First-principles data

Within r²SCAN, an O vacancy with added 2 H near the interface of Al2O3 on 4H-SiC(0001) (0.8 Å into the amorphous Al2O3 from interface 1, the Si face, (0001), of 4H-SiC against Al2O3) (remark: one site in one model; this method missed its lab check) is found to have a bond length O-H (q = +2) of 0.981 angstrom, a harmonic O–H stretching wavenumber in charge state +2 of 3448 cm⁻¹, an anharmonic O-H stretch wavenumber, charge state +2 of 3196 cm⁻¹, a harmonic O–deuterium stretch wavenumber, q = +2 of 2510 cm⁻¹ and a ν_anh(O-D), charge +2 of 2377 cm⁻¹.
Within r²SCAN, a Si dangling bond (backed by two O and one Si) with added OH near the interface of SiO2 on Si(001) (model 2) (0.9 Å into the amorphous SiO2 from interface 1) (remark: one site in one model; this method missed its lab check) is found to have a bond length O-H (q = 0) of 0.967 angstrom, a harmonic O–H stretching wavenumber in charge state 0 of 3660 cm⁻¹, an anharmonic O-H stretch wavenumber, charge state 0 of 3433 cm⁻¹, a harmonic O–deuterium stretch wavenumber, q = 0 of 2665 cm⁻¹ and a ν_anh(O-D), charge 0 of 2544 cm⁻¹.
a Ge dangling bond (backed by three Si) with added OH near the interface of SiO2 on relaxed Si0.75Ge0.25(001) (0.6 Å into the Si0.75Ge0.25 from interface 2) was studied in r²SCAN (remark: one site in one model; this method missed its lab check), where its bond length O-H (q = 0) equals 0.964 angstrom, its harmonic O–H stretching wavenumber in charge state 0 equals 3783 cm⁻¹, its anharmonic O-H stretch wavenumber, charge state 0 equals 3611 cm⁻¹, its harmonic O–deuterium stretch wavenumber, q = 0 equals 2754 cm⁻¹ and its ν_anh(O-D), charge 0 equals 2662 cm⁻¹.
Within r²SCAN, Hf on Ga's site with added H near the interface of amorphous Al2O3 on β-Ga2O3(-201) (2.3 Å into the β-Ga2O3 from interface 1) (remark: one site in one model; its depth differs with its charge; this method missed its lab check) is found to have a bond length O-H (q = +2) of 0.976 angstrom, a harmonic O–H stretching wavenumber in charge state +2 of 3565 cm⁻¹, an anharmonic O-H stretch wavenumber, charge state +2 of 3363 cm⁻¹, a harmonic O–deuterium stretch wavenumber, q = +2 of 2596 cm⁻¹ and a ν_anh(O-D), charge +2 of 2488 cm⁻¹.
C replacing O, plus added H, near the interface of an amorphous Al2O3 layer on amorphous InGaZnO4 (2.8 Å into the amorphous InGaZnO4 from interface 1) was studied in r²SCAN (remark: one site in one model; the passivant doesn't stay bonded at the defect; its depth differs with its charge; this method missed its lab check), where its bond length O-H (q = +7) equals 0.989 angstrom, its harmonic O–H stretching wavenumber in charge state +7 equals 3281 cm⁻¹, its anharmonic O-H stretch wavenumber, charge state +7 equals 2955 cm⁻¹, its harmonic O–deuterium stretch wavenumber, q = +7 equals 2389 cm⁻¹ and its ν_anh(O-D), charge +7 equals 2219 cm⁻¹.